First-principles data

| formula | case | theory | remark | computed change in the band gap on doping (between the host-like band edges) [eV] |
|---|---|---|---|---|
| heavily zinc-doped silicon (Fd-3m, 3.12% of sites substituted, 1.5×10²¹ cm⁻³) | periodic neutral impurities, r2SCAN lattice of the undoped host, spin-orbit coupling neglected | TASK on r2SCAN geometries | the same calculation in HSE06 missed its lab check | -0.297 |